{"formula": "VMoSb4", "sg": "No. 8", "case": "Nb_Mo center, 1 out of 6", "xc": "r2SCAN meta-GGA", "unit-cell edge length a [Å]": 10.07, "unit-cell edge length b [Å]": 3.630, "unit cell dimension c [Å]": 8.125, "doped-site bond distance d_avg, averaged over the 9 nearest neighbours [Å]": 2.898, "volume change per atom [%]": 0.564}
{"formula": "Sc2Ru3Sn", "sg": "P-3m1", "case": "Ir substituting for Ru (next to 6 Sc and 2 Sn), 1 in 18", "xc": "r2SCAN meta-GGA", "unit-cell edge length a [Å]": 4.550, "unit cell dimension c [Å]": 5.435, "doped-site bond distance d_avg, averaged over the 8 nearest neighbours [Å]": 2.784, "volume change per atom [%]": 0.062}
{"formula": "Pt7Cu", "sg": "No. 225", "experiment": "a = 7.789 Å (kitagohaite, Ca7Ge type, powder XRD)", "xc": "GGA-PBEsol", "unit-cell edge length a [Å]": 7.762}
{"formula": "Bi2WO6", "sg": "C2/m", "experiment": "Bi2WO6 (Pca21): density 9.5 g/cm³", "xc": "GGA-PBEsol", "unit-cell edge length a [Å]": 16.18, "unit-cell edge length b [Å]": 3.808, "unit cell dimension c [Å]": 8.214, "calculated density [g/cc]": 9.356, "average nearest-neighbor distance [Å]": 2.058, "lattice angle β of the conventional cell [deg]": 101.8}